The reaction MoH(C5H5)2* + H2 → MoH2(C5H5)* + CpH on amorphous SiO2 with 4.1 OH per nm², carrying the product of O-H* + MoCp2H2 → O-MoH(C5H5)2* + H2 (1.45 nm² cell) was studied in ωB97M-V//r2SCAN+rVV10 (remark: not checked against measurements; one patch of a glass that a learned potential made; the precursor's own reaction is doubtful; the slab has a lower form), where its ΔE, separated reactants → separated products equals 2.08 eV. the formation of SiH3SiH2SiH2* and HCl* from Si3H8* and Cl* on Si-terminated MoSi2(10-11) (hexagonal phase) was studied in r2SCAN+rVV10//rev-vdW-DF2 (remark: not checked against measurements; a bond is so stretched that an adsorbate may be little more than its pieces), where its reaction energy at infinite separation of the adsorbed species equals 0.26 eV. The reaction O-H* + Ru(EtCp)2 → O-Ru(EtCp)* + EtCpH (Ru(EtCp)2 = bis(ethylcyclopentadienyl)ruthenium) at a full inhibitor layer of 3-hexyne (bound by hexyne + H* → C6H11*; 2.7 per nm²), less one molecule per cell, on a-TiO2 (4.1 OH/nm²) (simulation cell cross-section 1.46 nm²) was studied in r2SCAN+rVV10 (remark: not checked against measurements; one patch of a glass that a learned potential made), where its reaction energy from the separated reactants to the adsorbed products equals -0.08 eV. Within r2SCAN+rVV10//rev-vdW-DF2, the elementary step CCH2CH2CCCH2CHC* + * → CCH2CH2C* + CCH2CHC* on Ir(211) (remark: not checked against measurements) is found to have a reaction energy at infinite separation of the adsorbed species of -0.43 eV. Within rev-vdW-DF2, cleavage of fluorine from surface-bound SiFI2, with SiI2 and F both staying adsorbed, on Mo3Si(110) terminated by silicon (remark: not checked against measurements) is found to have a reaction energy at infinite separation of the adsorbed species of 0.38 eV. the reaction cyclo[CH2CH2CH2CH2CH2CH]* → cyclo[CH2CH2CH2CH2CHCH]* + H* on Mo(110) was studied in RPBE//rev-vdW-DF2 (remark: not checked against measurements), where its reaction energy at infinite separation of the adsorbed species equals -0.41 eV. the reaction star-C4* → CCC* + C* on Si-terminated MnP-type RhSi(011) (axes b < a < c) (star-C4: three bare carbon atoms around a fourth) was studied in r2SCAN+rVV10//rev-vdW-DF2 (remark: not checked against measurements), where its reaction energy at infinite separation of the adsorbed species equals -0.47 eV. Within optB88-vdW//rev-vdW-DF2, the elementary step CH2N* → HCN* + H* over the silicon-terminated (021) facet of C49-phase TiSi2 (axis convention a < c < b) (remark: not checked against measurements) is found to have a reaction energy at infinite separation of the adsorbed species of 0.21 eV. the dissociation of SiH3OC(CH3)(CHC(CH3)(O))* into acac* and SiH3* on Si-terminated PtSi(011) (b < a < c setting) (acac: acetylacetonate) was studied in RPBE//rev-vdW-DF2 (remark: not checked against measurements; a lower, chelated state may have been missed), where its reaction energy at infinite separation of the adsorbed species equals -0.50 eV. Within r2SCAN+rVV10, the reaction SiH3CH3(g) → SiH2CH3* + H* (dissociative adsorption; SiH2CH3 goes to the Ge atom and H to the Si atom) at neighbouring atoms of two dimers in one row (bare Si and bare Ge) on clean (001) surface of silicon with 2×1 periodicity (periodic surface cell, 2.36 nm²) (remark: not checked against measurements; a state with two lone dangling bonds may have a lower, spin-polarized form) is found to have a reaction energy with the separated reactants as the zero of energy, to the product of -1.94 eV. Within RPBE//rev-vdW-DF2, the *Al(N(CH3)2)2 + *RhCl3 → *Al(N(CH3)2)2Cl + *RhCl2 step over the Al–Rh-terminated RhAl (110) facet (remark: this method puts whole depositions too far uphill) is found to have a reaction energy at infinite separation of the adsorbed species of -1.20 eV. Within r2SCAN+rVV10, the reaction O-H* + SiMe3(NMe2) → O-SiMe3* + HNMe2 (SiMe3(NMe2) = (dimethylamino)trimethylsilane) on non-crystalline RuO2 skin on Ru(0001) carrying 3.8 OH groups per nm² (native oxide of ruthenium, modelled) (simulation cell cross-section 1.57 nm²) (remark: not checked against measurements; one patch of a glass that a learned potential made; other bonds change too) is found to have a reaction energy from the separated reactants to the adsorbed products of -2.49 eV, a ΔE, separated reactants → separated products of -0.90 eV and a desorption energy of the gaseous by-product of 1.59 eV. The reaction toluidine → C7H8N* + H* (by C-H scission, on the surface's metal atoms; toluidine = p-toluidine) on pristine (100) surface of TiN (simulation cell cross-section 1.16 nm²) was studied in optB88-vdW//r2SCAN+rVV10 (remark: not checked against measurements), where its ΔE_r for forming the adsorbed products from the non-interacting reactants, with the surface annealed equals -0.51 eV. Within rev-vdW-DF2//r2SCAN+rVV10, the reaction [CH3O3S]* + HfCl4 → Cl* + [CH3O3S]HfCl3* at a full inhibitor layer of methanesulfonic acid (bound by MeSO3H → CH3SO3* + ½ H2; 5.7 per nm²), less one molecule per cell, on bare Ru(0001) surface (simulation cell cross-section 1.57 nm²) (remark: not checked against measurements) is found to have a reaction energy from the separated reactants to the adsorbed products of -1.90 eV. Within optB88-vdW//rev-vdW-DF2, the H-transfer step from adsorbed CHNH to the W(110) surface, CHNH* → CNH* + H* (remark: not checked against measurements) is found to have a reaction energy at infinite separation of the adsorbed species of 0.02 eV. Within rev-vdW-DF2, the reaction AlH2(Me-amd)* → AlH(Me-amd)* + H* on Al/Ni-terminated NiAl(110) (Me-amd: N,N'-dimethylacetamidinate) (remark: this method puts whole depositions too far uphill) is found to have a reaction energy at infinite separation of the adsorbed species of -0.17 eV. the reaction CH3CH* → CH3* + CH* on Si-terminated Mo5Si3(110) was studied in RPBE//rev-vdW-DF2 (remark: not checked against measurements), where its reaction energy at infinite separation of the adsorbed species equals 0.16 eV. Within HSE06-D3(BJ)//r2SCAN+rVV10, the reaction [C2F3O2]* + Hf(NMe2)4 → NMe2* + [C2F3O2]Hf(NMe2)3 (Hf(NMe2)4 = tetrakis(dimethylamido)hafnium) at a full inhibitor layer of CF3COOH (bound by CF3COOH + NH2* → C2O2F3* + NH3; 3.4 per nm²) on a-Si3N4 surface bearing 4.3 NH2 groups and 4.3 NH groups per nm² (simulation cell cross-section 1.16 nm²) (remark: not checked against measurements; its edge-sharing tetrahedra may be unusually reactive; one patch of a glass that a learned potential made; the slab has a lower form) is found to have a reaction energy from the separated reactants to the adsorbed products of -1.42 eV and a ΔE, separated reactants → separated products of -0.95 eV. Within rev-vdW-DF2, cleavage of iodine from surface-bound SiF3I, with SiF3 and I both staying adsorbed, on CoSi2(111) terminated by silicon (remark: not checked against measurements) is found to have a reaction energy at infinite separation of the adsorbed species of -1.36 eV. Within r2SCAN+rVV10, the reaction BuPO3H2 → O2P(OH)Bu* + H* (by O-H scission, with the H going to the surface's N; BuPO3H2 = butylphosphonic acid) on bare cubic TaN(100), distorted (simulation cell cross-section 1.54 nm²) (remark: not checked against measurements; a structure isn't fully relaxed; the ideal slab's distortion is peculiar to this cell) is found to have a reaction energy from the separated reactants to the adsorbed products of -3.55 eV. Within r2SCAN+rVV10//rev-vdW-DF2, *Nb(CH3)2 → *Nb(CH3) + *CH3 on the Si-terminated (10-12) facet of NbSi2 (remark: this method puts whole depositions too far uphill; a bond is so stretched that an adsorbate may be little more than its pieces) is found to have a reaction energy at infinite separation of the adsorbed species of -0.51 eV. The reaction [C6H6N]* + HfCl4 → Cl* + [C6H6N]HfCl3 at a full inhibitor layer of aniline (bound by aniline + OH* → C6H6N* + H2O; 3.9 per nm²), less one molecule per cell, on amorphous Ta2O5 with 4.7 OH per nm² (1.27 nm² cell) was studied in r2SCAN+rVV10 (remark: not checked against measurements; one patch of a glass that a learned potential made; the slab has a lower form), where its ΔE, separated reactants → separated products equals 0.73 eV. The etch step *HfBr2 + HBr(g) → *HfBr2-Br + H (on 1 O) (HBr splitting its H-Br bond; once the site has reacted with 2 HBr) on bare amorphous HfO2 (1.19 nm² cell) was studied in ωB97M-V//r2SCAN+rVV10 (remark: not checked against measurements; one patch of a glass that a learned potential made; other bonds change too; the product isn't quite the equation's), where its reaction energy with the separated reactants as the zero of energy equals -1.82 eV. Within rev-vdW-DF2, the decomposition of adsorbed Ti(cyclo[CCHCHCHCH]) to an adsorbed titanium atom and adsorbed cyclo[CCHCHCHCH] on the aluminum-terminated (110) surface of Al3Ti (remark: this method puts whole depositions too far uphill) is found to have a reaction energy at infinite separation of the adsorbed species of 1.87 eV.